r²SCAN run on In2Ga5Sb7 (R3m) finished: density = 5.537 g/cm³, mean distance to the nearest neighbour = 2.677 Å, lattice constant a = 4.422 Å, lattice constant c = 76.01 Å, mean distance from the Sb site to its 4 nearest neighbours = 2.711 Å
r²SCAN run on Cd₃Hg₂MgS₃Te₃ (P31m, No. 157) finished: density = 5.757 g/cm³, mean distance to the nearest neighbour = 2.604 Å, lattice constant a = 7.583 Å, lattice constant c = 7.193 Å, mean distance from Mg to its 4 nearest neighbours = 2.655 Å, mean distance from Hg to its 4 nearest neighbours = 2.737 Å
r²SCAN run on Ta3Li2 (I4/mmm) finished: density = 10.52 g/cm³, mean distance to the nearest neighbour = 2.764 Å, lattice constant a = 3.344 Å, lattice constant c = 15.71 Å, mean distance from the Li site to its 14 nearest neighbours = 3.043 Å
HSE06 run on Rb2ZnGeTe4 (I-42m) finished: density = 4.834 g/cm³, mean distance to the nearest neighbour = 2.856 Å, lattice constant a = 8.899 Å, lattice constant c = 7.108 Å, mean distance from the Te site to its 2 nearest neighbours = 2.660 Å
r²SCAN run on TlAgS (Pnma, No. 62) finished: density = 7.838 g/cm³, mean distance to the nearest neighbour = 2.721 Å, lattice constant a = 9.233 Å, lattice constant b = 4.399 Å, lattice constant c = 7.183 Å, mean distance from the S site to its 4 nearest neighbours = 2.670 Å
r²SCAN run on B₂Al₄Sb₅As (P3m1, No. 156) finished: density = 4.569 g/cm³, mean distance to the nearest neighbour = 2.426 Å, lattice constant a = 4.088 Å, lattice constant c = 20.42 Å, mean distance from the Sb site to its first shell of neighbours = 2.543 Å
r²SCAN run on Bi₂La₃Se (Immm, No. 71) finished: density = 7.409 g/cm³, mean distance to the nearest neighbour = 3.209 Å, lattice constant a = 4.583 Å, lattice constant b = 6.508 Å, lattice constant c = 13.73 Å, mean distance from the Se site to its 6 nearest neighbours = 3.193 Å
rVV10 run on FeC2N2S2 (P-1) finished: density = 2.479 g/cm³, mean distance to the nearest neighbour = 1.423 Å, lattice constant a = 3.788 Å, lattice constant b = 5.550 Å, lattice constant c = 5.948 Å, mean distance from the Fe site to its 2 nearest neighbours = 1.942 Å
rVV10 run on LaSBr (P4/nmm) finished: density = 4.663 g/cm³, mean distance to the nearest neighbour = 3.020 Å, lattice constant a = 5.003 Å, lattice constant c = 7.139 Å, mean distance from the La site to its 6 nearest neighbours = 3.020 Å [observed: LaSBr (CeSI type, orthorhombic, Pbca): density = 4.72 g/cm³ (X-ray density)]
PBEsol run on Al₄AsN₃ (P3m1, No. 156) finished: density = 3.554 g/cm³, mean distance to the nearest neighbour = 1.961 Å, lattice constant a = 3.053 Å, lattice constant c = 13.02 Å, mean distance from the N site to its 4 nearest neighbours = 1.880 Å
HSE06 run on CdMg₃Se₄ (P4̄m2, No. 115) finished: density = 3.852 g/cm³, mean distance to the nearest neighbour = 2.589 Å, lattice constant a = 4.250 Å, lattice constant c = 11.96 Å, mean distance from the Se site to its 4 nearest neighbours = 2.599 Å
PBEsol run on Sn₂ZnCuO₆ (R3, No. 146) finished: density = 6.777 g/cm³, mean distance to the nearest neighbour = 2.037 Å, lattice constant a = 5.300 Å, lattice constant c = 13.97 Å, mean distance from the Cu site to its 6 nearest neighbours = 2.115 Å
r²SCAN run on TiGeO4 (I41/a) finished: density = 5.395 g/cm³, mean distance to the nearest neighbour = 1.806 Å, lattice constant a = 4.692 Å, lattice constant c = 10.32 Å, mean distance from Ti to its 8 nearest neighbours = 2.108 Å
r²SCAN run on Ga₂Au₂Te₃Se (C2, No. 5) finished: density = 7.208 g/cm³, mean distance to the nearest neighbour = 2.584 Å, lattice constant a = 13.45 Å, lattice constant b = 6.193 Å, lattice constant c = 6.165 Å, β of the conventional cell = 116.8 °
r²SCAN run on AlAuLa (Imm2, No. 44) finished: density = 8.485 g/cm³, mean distance to the nearest neighbour = 2.855 Å, lattice constant a = 4.648 Å, lattice constant b = 7.716 Å, lattice constant c = 7.920 Å, mean distance from the Au site to its 4 nearest neighbours = 2.825 Å
r²SCAN run on WNb₅C₃N₃ (P3m1, No. 156) finished: density = 9.343 g/cm³, mean distance to the nearest neighbour = 2.193 Å, lattice constant a = 3.001 Å, lattice constant c = 16.55 Å, mean distance from the W site to its 6 nearest neighbours = 2.174 Å
r²SCAN run on B3 aluminum phosphide, -1% equibiaxial strain in (110) finished: density = 2.382 g/cm³, mean distance to the nearest neighbour = 2.354 Å, shortest distance from Al to its first shell of neighbours = 2.354 Å, longest distance from Al to its first shell of neighbours = 2.364 Å, strain normal to the (110) plane = 0.629 % [observed: unstrained AlP (cubic, F-43m): density = 2.4 g/cm³ (300 K)]
r²SCAN run on Zn₂CaGe₂ (Fmmm, No. 69) finished: density = 5.477 g/cm³, mean distance to the nearest neighbour = 2.662 Å, mean distance from Ge to its 5 nearest neighbours = 2.535 Å
r²SCAN run on InAuAg₂ (P4/mmm, No. 123) finished: density = 11.91 g/cm³, mean distance to the nearest neighbour = 2.896 Å, mean distance from Ag to its 12 nearest neighbours = 2.965 Å, mean distance from Au to its 12 nearest neighbours = 2.965 Å
r²SCAN run on InGa3Al2P6 (P3m1) finished: density = 3.674 g/cm³, mean distance to the nearest neighbour = 2.382 Å, lattice constant a = 3.902 Å, lattice constant c = 19.33 Å, mean distance from the P site to its 4 nearest neighbours = 2.400 Å
HSE06 run on RbLi2Bi (Fm-3m) finished: density = 4.817 g/cm³, mean distance to the nearest neighbour = 3.256 Å, lattice constant a = 7.520 Å, mean distance from the Li site to its 8 nearest neighbours = 3.256 Å
HSE06 run on K2NiF2Br2 (C2/m) finished: density = 3.466 g/cm³, mean distance to the nearest neighbour = 2.324 Å, lattice constant a = 12.80 Å, lattice constant c = 7.409 Å, β of the conventional cell = 120.8 °, mean distance from the Ni site to its 2 nearest neighbours = 1.923 Å
r²SCAN run on Ti₂CO (P4/mmm, No. 123) finished: density = 5.217 g/cm³, mean distance to the nearest neighbour = 2.143 Å, lattice constant a = 3.031 Å, lattice constant c = 4.287 Å, mean distance from the Ti site to its 6 nearest neighbours = 2.143 Å
r²SCAN run on IrY₃Mg₃Si₂ (P6̄2m, No. 189) finished: density = 5.113 g/cm³, mean distance to the nearest neighbour = 2.823 Å, lattice constant a = 7.189 Å, lattice constant c = 4.268 Å, mean distance from the Ir site to its 9 nearest neighbours = 2.809 Å
rVV10 run on At₂I (C2, No. 5) finished: density = 6.644 g/cm³, mean distance to the nearest neighbour = 3.081 Å, lattice constant a = 7.840 Å, lattice constant b = 4.599 Å, lattice constant c = 15.17 Å, β of the conventional cell = 91.57 °
r²SCAN run on Mn2YBiO6 (R3) finished: density = 7.091 g/cm³, mean distance to the nearest neighbour = 2.041 Å, lattice constant a = 5.493 Å, lattice constant c = 13.54 Å, mean distance from the Mn site to its 6 nearest neighbours = 2.007 Å
r²SCAN run on TaNb2Au6Ga3 (Cmmm) finished: density = 14.23 g/cm³, mean distance to the nearest neighbour = 2.839 Å, lattice constant a = 4.207 Å, lattice constant b = 12.60 Å, lattice constant c = 7.742 Å, mean distance from Nb to its 12 nearest neighbours = 2.913 Å
PBEsol run on Sn₂CaSrO₆ (Imm2, No. 44) finished: density = 5.942 g/cm³, mean distance to the nearest neighbour = 2.125 Å, lattice constant a = 5.685 Å, lattice constant b = 7.974 Å, lattice constant c = 5.685 Å, mean distance from the Ca site to its 5 nearest neighbours = 2.400 Å
r²SCAN run on Sc2PtAg (P4/mmm) finished: density = 8.708 g/cm³, mean distance to the nearest neighbour = 2.874 Å, lattice constant a = 3.347 Å, lattice constant c = 6.686 Å, mean distance from the Sc site to its 14 nearest neighbours = 3.090 Å
r²SCAN run on V₂ZrTa₂N₅ (P3m1, No. 156) finished: density = 10.18 g/cm³, mean distance to the nearest neighbour = 2.150 Å, lattice constant a = 2.903 Å, lattice constant c = 13.98 Å, mean distance from the Zr site to its 6 nearest neighbours = 2.290 Å
r²SCAN run on NbZr2TiN4 (Pmm2) finished: density = 7.080 g/cm³, mean distance to the nearest neighbour = 2.195 Å, lattice constant a = 3.151 Å, lattice constant b = 4.475 Å, lattice constant c = 6.307 Å, mean distance from the Nb site to its 6 nearest neighbours = 2.229 Å
r²SCAN run on L12 Pt₃Mn, -1.6% equibiaxial strain in (110) finished: density = 18.09 g/cm³, mean distance to the nearest neighbour = 2.720 Å, shortest distance from Pt to its first shell of neighbours = 2.720 Å, longest distance from Pt to its first shell of neighbours = 2.808 Å, strain normal to the (110) plane = 1.585 %